Computed values

Ta8Pt (I4/mmm), neutral Pt-on-Ta antisite (8-fold site), 27-atom cell, Ta-rich
functional: HSE06
remark: doubtful: it includes the strain energy of another functional's geometry
defect formation energy: 1.61 eV

AgInSiSe4 (I-4)
functional: HSE06
computed widest gap near the Fermi level: 2.259 eV
computed gap between filled and empty levels: 2.259 eV

InCuAu2 (I4/mmm)
functional: r2SCAN
lattice constant a: 4.228 Å
lattice constant c: 7.611 Å
density: 13.97 g/cm³
mean distance to the nearest neighbour: 2.844 Å
shortest distance between two atoms: 2.844 Å

Bi2Se3 (R-3c), (0001) surface, 6.5 Å film
functional: MS-PBEl
electron affinity: 3.80 eV

Zn4Mg8Sr (C2/m), neutral vacant Zn site, 26-atom supercell
functional: r2SCAN
density of states within about 0.4 eV of the Fermi level: 0.382 states/eV per atom

PdK2S2 (Cmc2_1), (010) surface, slab thickness = 17.2 Å
functional: LDA
electron affinity: 3.17 eV

Al2NiPd6 (Fmmm), (001) surface, slab thickness = 12.0 Å
functional: r2SCAN
mean distance to the nearest neighbour: 2.527 Å
distance between the film's outermost nuclei: 10.12 Å
shortest distance between two atoms: 2.513 Å

BiK2Rb (P-6m2), K-site Ba (next to 3 Bi and 6 K), 1/12 substitution
functional: HSE06
remark: doubtful: it includes the strain energy of another functional's geometry
substitution energy: -0.35 eV

Zr2Hf3C4N (R-3m), neutral vacant C site (next to 6 Hf), 30-atom supercell
functional: r²SCAN+D3(BJ)-ATM+SOC
density of states within about 0.4 eV of the Fermi level: 0.199 states/eV per atom

Zn2YGe2 (Cmcm)
functional: PBEsol
energy of formation: -0.43 eV/atom

Cu3Ag4 (C2/m), (100) surface, slab thickness = 9.4 Å
functional: EAM (force field)
surface energy: 1.05 J/m2

LaRhPdSbAs, (100) film, about 9 Å thick (on the ordered crystal's own axes), with Ni for the outermost Rh
functional: PBEsol
work function: 4.07 eV